DFT results

r²SCAN run on Ir5RhCo8 (space group C2) (remark: doubtful) finished: mixing energy relative to Ir3Co4 and Rh3Co4 in the Imm2 structure = -0.447 meV per atom